First-principles data

ferroelectric orthorhombic hafnium oxide, Sc_Hf–Y_Hf center; DFT-HSE06 (remark: the host may rearrange around Sc_Hf–Y_Hf(0)); metastable transition level above valence band (0/-1) 1.10 eV; metastable transition level below conduction band (0/-1) 4.99 eV